| Crystal | Symmetry | Case | Theory | Remark | Result |
|---|---|---|---|---|---|
| Hf2CO2 | I-4m2 | at 3 GPa | HSE06 | - | computed band gap 1.4 eV |
| NbW₂RuO₈ | Cmmm, No. 65 | - | LDA | - | computed band gap 0.0 eV |
| ordered GaAs₀.₅Sb₀.₅ | Pmm2, No. 25 | - | LDA | doubtful | density of states within about 0.2 eV of the Fermi level 0.354 states/eV per atom; mean Fermi velocity 10.51 10⁵ m/s |
| WReS4 | - | sheet, +2% uniaxial strain in its plane, at right angles to a shortest lattice vector, other dimensions held | PBE+rVV10L | - | work function 4.4 eV |
| Al₂NP | P3m1, No. 156 | - | PET-OMat-S (machine-learned potential) | - | formation energy -0.7 eV/atom |
| CoLaO₃ | Imma, No. 74 | -1.5% (010) biaxial strain | PBEsol | - | longest distance from Co to its first shell of neighbours 1.951 Å; strain normal to the (010) plane 1.737 % |
| Ru2Br3I3 | Amm2 | - | PBE+D3(BJ) | - | lattice constant a 5.976 Å; lattice constant b 11.48 Å; lattice constant c 6.669 Å; density 5.972 g/cm³; mean distance to the nearest neighbour 2.579 Å; shortest distance from Ru to its first shell of neighbours 2.538 Å |
| WS₂ | P6₃/mmc, No. 194 | -1.2% (0001) biaxial strain | PBE+D3(BJ) | - | static dielectric constant 12 |
| ordered Si₀.₅Ge₀.₅ | Cm, No. 8 | - | PBE | - | formation energy 0.0 eV/atom |
| NaLaTi2O6 | I-42m | at 4 GPa | PBEsol | - | computed band gap 2.1 eV |
| NiCo₃Cu₄ | P4/mmm, No. 123 | - | PBE | - | volume 11 Å³/atom |
| SnAl | P6₃/mmc, No. 194 | using the GaSn cell parameters | r²SCAN | - | computed band gap 0.0 eV |